Computed values

We ran GGA-PBEsol on the (100) surface of KRh2P2 (I4/mmm) (7.8 Å film) and found that its work function is 4.3 eV.
We ran HSE12s on a (010)-oriented Au3Bi2Mg8 surface (Cmmm) (7.3 Å film) and found that its work function is 4.4 eV.